Calculated properties

| Crystal | System | Functional | Remark | Change in electronic energy from sextet to quartet [eV] |
|---|---|---|---|---|
| gaseous FeS2⁻ | sextet, anion of: iron disulfide | r2SCAN-D4//ωB97X-D3(BJ) | the quartet is spin-contaminated, so the true gap may differ much | 0.42 |
| gaseous MnH(CO)3⁺ | sextet, cation of: tricarbonylhydridomanganese | r2SCAN-D4//ωB97X-D3(BJ) | a ground state's spin is unsure | -0.36 |
| gaseous CrO⁻ | sextet, anion of: chromium monoxide | ωB97M-V//ωB97X-D3(BJ) | a ground state's spin is unsure | -0.02 |
| gaseous Fe(allyl) | name: (allyl)iron | r2SCAN-D4//ωB97X-D3(BJ) | a ground state's spin is unsure | 0.13 |
| gaseous FeS⁺ | sextet, cation of: iron monosulfide | PBE0-D3(BJ)//ωB97X-D3(BJ) | the quartet is spin-contaminated, so the true gap may differ much; a ground state's spin is unsure | 0.22 |
| gaseous Fe(OAc)2⁺ | sextet, cation of: bis(acetato)iron | PBE0-D3(BJ)//ωB97X-D3(BJ) | - | 0.26 |
| gaseous Fe(OH) | name: hydroxoiron | B2GP-PLYP-D3(BJ)//ωB97X-D3(BJ) | the quartet is spin-contaminated, so the true gap may differ much; a ground state's spin is unsure | 0.27 |
| gaseous Mo(PH3)⁻ | sextet, anion of: (phosphine)molybdenum | r2SCAN-D4//ωB97X-D3(BJ) | the quartet is spin-contaminated, so the true gap may differ much; the ion is at best metastable | 0.35 |
| gaseous MoMe2⁻ | sextet, anion of: dimethylmolybdenum | ωB97M-V//ωB97X-D3(BJ) | a ground state's spin is unsure | -0.02 |
| gaseous FeO⁺ | sextet, cation of: iron monoxide | ωB97M-V//ωB97X-D3(BJ) | the quartet is spin-contaminated, so the true gap may differ much | 0.17 |
| gaseous MoF2⁻ | sextet, anion of: molybdenum difluoride | PBE0-D3(BJ)//ωB97X-D3(BJ) | a ground state's spin is unsure | 0.49 |
| gaseous OsS⁺ | sextet, cation of: osmium monosulfide | PBE0-D3(BJ)//ωB97X-D3(BJ) | a ground state's spin is unsure | 0.30 |
| gaseous Mo(dmae) | name: (2-dimethylaminoethoxo)molybdenum | B2GP-PLYP-D3(BJ)//ωB97X-D3(BJ) | the quartet is spin-contaminated, so the true gap may differ much | 0.49 |
| gaseous FeCl2(CO)2⁺ | sextet, cation of: dicarbonyldichloroiron | PBE0-D3(BJ)//ωB97X-D3(BJ) | a ground state's spin is unsure | 0.17 |
| gaseous Mn(allyl)⁺ | sextet, cation of: (allyl)manganese | PBE0-D3(BJ)//ωB97X-D3(BJ) | the quartet is spin-contaminated, so the true gap may differ much | 0.45 |
| gaseous ReF2 | name: rhenium difluoride | ωB97M-V//ωB97X-D3(BJ) | - | 0.24 |
| gaseous Mo(NH3)⁻ | sextet, anion of: amminemolybdenum | r2SCAN-D4//ωB97X-D3(BJ) | the quartet is spin-contaminated, so the true gap may differ much; the ion is at best metastable | 0.77 |
| gaseous RuS⁺ | sextet, cation of: ruthenium monosulfide | B2GP-PLYP-D3(BJ)//ωB97X-D3(BJ) | a ground state's spin is unsure | 0.34 |
| gaseous FeCl2(CO)3⁺ | sextet, cation of: tricarbonyldichloroiron | PBE0-D3(BJ)//ωB97X-D3(BJ) | a ground state's spin is unsure | -0.05 |
| gaseous Mo(NCMe)⁻ | sextet, anion of: (acetonitrile)molybdenum | ωB97M-V//ωB97X-D3(BJ) | the quartet is spin-contaminated, so the true gap may differ much; a ground state's spin is unsure | -0.04 |
| gaseous Mo(NMe2) | name: (dimethylamido)molybdenum | ωB97M-V//ωB97X-D3(BJ) | - | 0.45 |
| gaseous MoEtCl⁻ | sextet, rearranged, anion of: chloro(ethyl)molybdenum | r2SCAN-D4//ωB97X-D3(BJ) | - | 0.52 |
| gaseous OsO⁺ | sextet, cation of: osmium monoxide | ωB97M-V//ωB97X-D3(BJ) | a ground state's spin is unsure | -0.01 |
| gaseous FeOF2⁻ | sextet, anion of: difluorooxoiron | ωB97M-V//ωB97X-D3(BJ) | the quartet is spin-contaminated, so the true gap may differ much | 0.30 |